Crystal; System; Functional; Result
molybdenum disulphide; 2D sheet, parallel-stacked bilayer, S on top of Mo; PBE+D3(BJ); bilayer binding energy 0.503 J/m²
Bi2SeTe2; 2D sheet, bilayer, 180° twist, Te on top of Bi; PBE+D3(BJ); "lattice parameter along the a axis 4.270 Å; average nearest-neighbour interatomic distance 3.051 Å; thickness between the outermost atoms 17.38 Å; centre-to-centre interlayer spacing 10.11 Å"